* InSbSe (space group Pm), interstitial H: r2SCAN+rVV10 with HSE06 band edges E_ZPL (electron capture, initial charge 0) 0.84 eV, lattice reorganization energy λ (e⁻ capture, initial q = 0) 0.62 eV
* La3NbO7 (space group Pnma), (010) surface, ending in La over 2 O, from the bulk band edges: r²SCAN CBM depth below vacuum -0.19 eV
* Ti3Sn2O10 (space group Cmm2), (100) surface plane, terminated by 5 O, with Ti6Sn4O10 beneath: r²SCAN calculated energy gap at the surface 2.08 eV
* InAl3P4 (space group P-43m), C incorporated on the P sublattice (CP): HSE (0/−) defect level above the top of the valence band 0.14 eV, (0/−) defect level below the bottom of the conduction band 2.27 eV
* ZnAl2Se4 (space group Fd-3m), (100) surface, ending in half a plane of Zn over 2 Se, from the bulk band edges: r²SCAN CBM depth below vacuum 4.03 eV
* RbLiO (space group Pnma), (102) surface plane, Li-terminated, with Rb beneath, from the bulk band edges: HSE CBM depth below vacuum -0.35 eV
* Rb2Cd(SeO3)2 (space group R-3m), antisite Cd on the Rb sublattice (CdRb): r2SCAN with HSE06 band edges (+/0) defect level above the top of the valence band 2.91 eV, (+/0) defect level below the bottom of the conduction band 2.54 eV, (0/−) defect level above the top of the valence band 3.38 eV, (0/−) defect level below the bottom of the conduction band 2.06 eV
* TiCuSi (space group Pnma), (210) surface plane, Si-terminated, with Ti beneath: r²SCAN surface energy per unit area 1.78 J/m^2
* MgHgSi2P4 (space group I-4), vacant Si site (VSi), site 2d at 0 0.5 0.75: r2SCAN with HSE06 band edges (remark: further charges may be stable) (2+/0) defect level above the top of the valence band 0.79 eV, (2+/0) defect level below the bottom of the conduction band 1.41 eV, (0/−) defect level above the top of the valence band 1.64 eV, (0/−) defect level below the bottom of the conduction band 0.56 eV, (−/2−) defect level above the top of the valence band 1.93 eV, (−/2−) defect level below the bottom of the conduction band 0.27 eV
* strontium stannate (SrSnO3) (space group Cmcm), interstitial Sr (Sr_{i}), in the growth that favours it most: r2SCAN with HSE06 band edges (remark: further charges may be stable) energy of formation for net charge +2 with the electron chemical potential at the VBM 2.36 eV, energy of formation for net charge 0 with the electron chemical potential at the VBM 9.55 eV
* C15 yttrium dialuminide, (110) surface plane, Al-terminated, with YAl beneath: r²SCAN work function 4.38 eV
* AgCuHgSiSe4 (space group I-4), P on Si's site: r2SCAN with HSE06 band edges (+/0) defect level above the top of the valence band 0.84 eV, (+/0) defect level below the bottom of the conduction band 0.01 eV
* Zr2I3Br (space group Pmn21): r2SCAN+rVV10 single-layer thickness (outermost atoms, center to center) 4.42 Å, relaxation strain of the exfoliated layer 0.0 %, stacking period per layer in the parent crystal 7.44 Å, shortest interlayer contact distance d_min 4.03 Å
* monoclinic hafnia (space group P21/c), Al–Si defect pair (AlHf–SiHf): r²SCAN (remark: some electrons of Al_Hf–Si_Hf(-3) may be the host's own) (−/3−) defect level above the top of the valence band 4.48 eV
* tetragonal CsPb2Cl5, (001) surface plane, terminated by half a plane of Cs, with 2 Cl beneath: r2SCAN+rVV10 surface energy per unit area 0.25 J/m^2
* Sr2TbAlSe5 (space group Cmc21), Al on Tb's site: r2SCAN+rVV10 with HSE06 band edges emission bandwidth at room temperature for electron capture by a center of charge +1 0.48 eV
* Ge3SiO8 (space group P3221), Al incorporated on the Si sublattice (AlSi), in the growth that favours it most: r2SCAN with HSE06 band edges (remark: further charges may be stable) energy of formation for net charge 0 with the electron chemical potential at the VBM 1.95 eV, energy of formation for net charge -1 with the electron chemical potential at the VBM 4.19 eV
* Sn2TeBr2 (space group R-3m): r2SCAN+rVV10 volume per atom 33.1 Å^3/atom
* Zr2S (space group Pnnm), (110) surface plane, Zr-terminated, with Zr and Zr beneath: r²SCAN work function 3.43 eV
* Tm2ZnS4 (space group Pnma), (100) surface plane, Tm-terminated, with 2 S beneath: r²SCAN surface energy per unit area 0.85 J/m^2
* PtSeS (space group P-3m1), random alloy: HSE conduction band edge near k = (0.28, 0.33, 0.05) relative to the VBM 0.86 eV, conduction band edge near k = (0.11, 0.17, 0.45) relative to the VBM 0.94 eV
* β-iron disilicide, (110) surface plane, Si-terminated, with Si and Si beneath: r²SCAN calculated energy gap at the surface 0.00 eV
* Hf2Co2Ir2GaAl (space group P-4m2), (001) surface plane, terminated by half a plane of HfGa, with CoIr beneath: r²SCAN directionally averaged tensile surface stress 3.2 N/m
* CeOs4B4 (space group P42/n), (100) surface plane, terminated by half a plane of Ce, with Os beneath: r²SCAN directionally averaged tensile surface stress -0.5 N/m
* gadolinium tantalate (GdTaO4) (space group P2/c), (001) surface plane, O-terminated, with O and GdTa beneath: r²SCAN surface energy per unit area 1.21 J/m^2
* Sr3In5 (space group Cmcm), (100) surface plane, Sr3In5-terminated, with Sr3In5 beneath: r²SCAN directionally averaged tensile surface stress 0.8 N/m
* ZrRh0.5Co0.5P (space group Pnma), random alloy: r²SCAN volume per atom 14.6 Å^3/atom
* La2NiGa12 (space group P4/nbm), (102) surface plane, Ga-terminated, with 2 Ga, Ga, 2 Ga, Ga, La2Ni and 2 Ga beneath: r²SCAN directionally averaged tensile surface stress 1.4 N/m
* YZnAsO (space group P4/nmm), antisite O on the As sublattice (OAs), in the growth that favours it most: r2SCAN with HSE06 band edges energy of formation for net charge +1 with the electron chemical potential at the VBM 1.84 eV, energy of formation for net charge 0 with the electron chemical potential at the VBM 2.99 eV, energy of formation for net charge -1 with the electron chemical potential at the VBM 3.17 eV
* bismuthyl nitrate (BiO(NO3)) (space group Pcca), self-trapped hole polaron: r2SCAN+rVV10 self-trapping energy E_ST 0.80 eV, energy level above the valence band maximum 1.80 eV, lattice distortion energy 1.00 eV, hopping barrier 0.13 eV
* BiSbS3 (space group Pnma), vacant Bi site (VBi), in the growth that favours it most: r2SCAN+rVV10 with HSE06 band edges formation energy ΔE_f with the Fermi level at the center of the bandgap 0.97 eV
* yttrium carbodiimide (Y2(CN2)3) (space group R-3c), Li interstitial defect (Li_{i}), in equilibrium with the phases into which the crystal would decompose: r2SCAN with HSE06 band edges (remark: further charges may be stable) energy of formation for net charge +1 with the electron chemical potential at the VBM -2.51 eV